Q: What does r2SCAN+U give for CrO(PO4) in #40?
A: The cell volume per atom is 15 Å³/atom.

Q: What does r²SCAN give for Fe6Zn in #129?
A: The cell volume per atom is 12 Å³/atom.

Task: estimate the r²SCAN result for Mo2CoNiPt3 in #8.
Answer: cell volume per atom 14 Å³/atom

Task: estimate the r2SCAN+rVV10 result for AgMo(PO4)F2 in P21/m.
Answer: cell volume per atom 13 Å³/atom

Task: estimate the r²SCAN result for La5Ni2As in P21/m.
Answer: cell volume per atom 28 Å³/atom

Task: estimate the r2SCAN+rVV10 result for Hf3Ni3As4 in #220.
Answer: cell volume per atom 16 Å³/atom

Task: estimate the r²SCAN result for VCoB4 in P6/mmm.
Answer: cell volume per atom 7 Å³/atom

Task: estimate the r²SCAN result for Cr4Co11H15 in I4/m.
Answer: cell volume per atom 7 Å³/atom

Q: What does r²SCAN give for Rh3F4 in #1?
A: The cell volume per atom is 12 Å³/atom.

Q: What does r²SCAN give for TaRe2C2 in #166?
A: The cell volume per atom is 11 Å³/atom.

Q: What does r2SCAN+rVV10 give for CsPbVSe4 in #19?
A: The cell volume per atom is 32 Å³/atom.

Q: What does r2SCAN+rVV10 give for PdIn2Se4 in I4/mmm?
A: The cell volume per atom is 24 Å³/atom.

Task: estimate the r2SCAN+rVV10 result for Cs5Ag5ZnAs4 in #11.
Answer: cell volume per atom 34 Å³/atom

Task: estimate the r²SCAN result for GeIr2O7 in #15.
Answer: cell volume per atom 10 Å³/atom

Task: estimate the HSEsol result for CsPaSe3 in #194.
Answer: cell volume per atom 34 Å³/atom

Q: What does r2SCAN+rVV10 give for WO3(N2O4) in #1?
A: The cell volume per atom is 13 Å³/atom.